Simulation summary

| compound | system | functional | remark | barrier height from the separately adsorbed reactants [eV] |
|---|---|---|---|---|
| the reaction cyclo[CH(O)CHCHCHCHCH]* + O* → cyclo[CCHCH(O)CHCHCH]* + OH* on Rh(211) | - | r²SCAN+rVV10//rev-vdW-DF2 | the same calculation in rev-vdW-DF2 missed its lab check; a lower minimum lies just before the saddle; the slab's lower magnetic state isn't used | 1.00 |
| reaction Ru(dmbd)(CO)3* + O* → Ru(CO)3* + CH3C(CH2)C(CH2)(CH3)O* on Ru(10-11) | dmbd: 2,3-dimethylbutadiene | r²SCAN+rVV10//rev-vdW-DF2 | the same calculation in rev-vdW-DF2 missed its lab check; a much lower path may exist | 2.44 |
| surface reaction BI* + H* → HI* + B* on the Mo(321) surface | - | rev-vdW-DF2 | this method missed its lab check; only an estimate, as no saddle converged; the top lies below the separated reactants or products | 0.41 |
| surface reaction CH2CH* + O* ⟶ C2H2* + OH* on the Pt(111) slab | - | r²SCAN+rVV10//rev-vdW-DF2 | the same calculation in rev-vdW-DF2 missed its lab check | 1.36 |
| step from cyclo[CH(O)CH2CH2CHCHCH2CH2CH]* and O* (initial state) to cyclo[CCH2CH2CHCH(O)CH2CH2CH]* and OH* (final state) on the Ir(211) facet | - | optB88-vdW//rev-vdW-DF2 | the same calculation in rev-vdW-DF2 missed its lab check; a lower path, on which other bonds change too, may exist | 1.76 |